polar orthorhombic HfO₂ in #29, +4.5% shear strain between [100] and [010]; GGA-PBE; hole effective mass (harmonic mean over directions) 1.681 m_e
barium zirconium tin oxide Ba₃Zr₂SnO₉ in #123, at 4 GPa; revPBE; average electron effective mass 0.44 m_e
cadmium zinc sulfide CdZnS₂ in #156; GGA-PBEsol; Debye temperature from elastic constants 268.9 K
Zn2SeTe in P-4m2, -1% uniaxial strain along [110]; GGA-PBE; mean transverse strain ε_trans 0.358 %